First-principles data

formula & space group & case & functional & remark & result \\
\hline
CdMg4Pt3 & P4/mmm, #123 & - & r²SCAN & - & density of states within about 0.2 eV of the Fermi energy 0.296 states/eV per atom \\
Ni4Zn2Zr3 & C2/m, #12 & - & MACE-MPA-0 (machine-learned potential) & - & G_H 31.66 GPa; polycrystalline Young's modulus (Hill) 87.15 GPa; Poisson's ratio (Hill) 0.376; polycrystalline longitudinal sound velocity 4.583 km s⁻¹; polycrystalline transverse sound velocity 2.042 km s⁻¹; Θ_D (elastic) 274.9 K \\
Ga5IrZr & P4/mmm, #123 & (001) in-plane biaxial strain of +1% & PBEsol & doubtful & strain energy 1.897 meV/atom \\
ordered Mg0.2Hg0.8S0.4Se0.6 & Imm2, #44 & - & r²SCAN & - & enthalpy of formation -0.46 eV/atom \\